Simulation summary

* gaseous AlBr3(NCMe), name: (acetonitrile)tribromoaluminium: binary-encounter-Bethe (BEB) theory on G0W0 levels//ωB97X-D3(BJ) (remark: not checked against measurements) 70 eV total electron ionisation (EI) cross-section 22.4 Å², 100 eV total electron ionisation (EI) cross-section 21.0 Å², 200 eV total electron ionisation (EI) cross-section 15.8 Å², 500 eV total electron ionisation (EI) cross-section 8.90 Å², 1000 eV total electron ionisation (EI) cross-section 5.31 Å²